First-principles data

wurtzite GaN alloyed with Er at 41.7% of the cation sites, zero stress, single Ga28Er20N48 SQS, homogeneous polarization switching via the nonpolar h-BN-like phase | r2SCAN (remark: not checked against measurements) | barrier height for polarization switching 191.6 meV per formula unit | E_reversed − E_initial (dopants fixed in place) -6.3 meV per formula unit | ferroelectric polarization Ps along c, half of the total reversal 2P_s 102.9 μC/cm²
orthorhombic (oIII, Pca2_1) HfO2 with 4.69% of its oxygen sites left vacant without charge compensation, Hf32O61 cell at zero stress, coherent polarization reversal in which polar layers become spacers and vice versa | r2SCAN (remark: not checked against measurements) | barrier height for polarization switching 78.2 meV per formula unit | E_reversed − E_initial (dopants fixed in place) 21.8 meV per formula unit | ferroelectric polarization Ps along c, half of the total reversal 2P_s 52.8 μC/cm²
wurtzite GaN alloyed with B at 4.17% of the cation sites, Ga46B2N48 SQS (one configuration), (0001) film strained biaxially by +3%, homogeneous +P to -P or reverse switching through the layered hexagonal structure | r2SCAN (remark: not checked against measurements) | barrier height for polarization switching 418.6 meV per formula unit | E_reversed − E_initial (dopants fixed in place) 0.0 meV per formula unit
AlN (wurtzite), Mg content 12.5% and Mo content 4.17% of cation sites, zero stress, single Al40Mg6Mo2N48 SQS, homogeneous polarization switching via the nonpolar h-BN-like phase | r2SCAN (remark: not checked against measurements) | barrier height for polarization switching 145.3 meV per formula unit | E_reversed − E_initial (dopants fixed in place) 2.2 meV per formula unit | ferroelectric polarization Ps along c, half of the total reversal 2P_s 126.1 μC/cm²